Simulation summary

Task: estimate the r²SCAN+D3(BJ)-ATM result for SnZnO2 [P4mm] (external pressure of 2 GPa).
Answer: average volume per atom 14.7 Å³ per atom

Q: What does PBEsol give for an atomically thin sheet of W3S4Se2 (in-plane strain: +4.5%, biaxial)?
A: The ΔE vs. the undeformed cell is 57.92 meV per atom and the average in-plane stress (tensile positive) is 6.580 N/m.

Task: estimate the PET-OMat-S (machine-learned potential) result for Ti3Zn [Pmm2].
Answer: average volume per atom 16.5 Å³ per atom

Q: What does PBEsol give for Hf3Co3GeSi2 [P-6]?
A: The magnetization M is 0.02 μB per atom.

Task: estimate the PBE result for an atomically thin sheet of ordered TiSe1.5S0.5 (in-plane strain: +3%, biaxial).
Answer: EA 5.66 eV

Q: What does LDA give for BaSrHf2O6 [Imm2] (remark: doubtful: it includes the strain energy of another functional's geometry)?
A: The formation energy is -3.70 eV per atom.

Task: estimate the PBEsol result for Na3CuH4O4 [Cm].
Answer: average distance from the Cu site to its 8 nearest neighbors 2.350 Å

Q: What does optB88-vdW give for Sr2TiSnO6 [Fm-3m] (-1% biaxial strain in the (001) plane)?
A: The calculated Eg is 3.23 eV.